germanium-doped ZrO2 in the polar Pca2_1 phase, Ge on 6.25% of cation sites (uniform cation-plane-crossing switching path through Pbcm (oxygen crosses), (111) film, ε_biax = +2%, one quasirandom Zr30Ge2O64 cell) was studied in r2SCAN+rVV10 (remark: the polar phase is strongly distorted), where its mean anion–cation relative displacement equals 0.883 angstrom and its path-averaged effective charge of an anion equals -2.03 e.